a collision-limit estimate on ωB97M-V//PBE0-D3(BJ) with Lindemann falloff predicts that the gas-phase reaction Al(C2H5)2(CH3) → Al(C2H5)(CH2)(CH3) + CH3 (remark: not checked against measurements) has a log10 of an upper bound on the rate constant in s⁻¹ (300 °C, in 100 Pa of N2) of -12.3.